Computed values

Task: estimate the rVV10 result for a sheet of HfSnS4 in C2/c (1 monolayer).
Answer: cleavage energy E_cl 0.34 J/m²

Task: estimate the r2SCAN+D3(BJ) result for a sheet of Ag2BrCl3 in Pm (1 layer).
Answer: cleavage energy E_cl 0.29 J/m²

Q: What does rVV10 give for a sheet of NbSn2S6 in C2/m (number of layers: 2)?
A: The cleavage energy E_cl is 0.37 J/m².

Q: What does r2SCAN+D3(BJ) give for a sheet of La2PbI2 in P-3m1 (1 monolayer)?
A: The cleavage energy E_cl is 0.20 J/m².

Task: estimate the r2SCAN+rVV10 result for a sheet of SnAsTe3 in R3m (number of layers: 2).
Answer: cleavage energy E_cl 0.37 J/m²

Q: What does r2SCAN+D3(BJ) give for a sheet of GeP in R3m (1 monolayer)?
A: The cleavage energy E_cl is 0.31 J/m².

Task: estimate the rev-vdW-DF2 result for a sheet of SiAsS in P-1 (4 layers).
Answer: cleavage energy E_cl 0.31 J/m²

Q: What does optPBE-vdW give for a sheet of AgGaP2Se6 in P-31c (1 monolayer)?
A: The cleavage energy E_cl is 0.29 J/m².

Task: estimate the PBEsol+D3(BJ) result for a sheet of La2GeI2 in R-3m (number of layers: 2).
Answer: cleavage energy E_cl 0.51 J/m²

Task: estimate the r2SCAN+D3(BJ) result for a sheet of Hf5S5Se3Te2 in Cm (1 monolayer).
Answer: cleavage energy E_cl 0.31 J/m²

Q: What does rVV10 give for a sheet of Sb2S3 in P2_1/c (number of layers: 2)?
A: The cleavage energy E_cl is 0.46 J/m².

Q: What does r2SCAN+D3(BJ) give for a sheet of WSSe in Pnma (1 monolayer)?
A: The cleavage energy E_cl is 0.45 J/m².